When GeSi3 (No. 156) is calculated with LAK, the cell volume per atom is 21 Å³ per atom.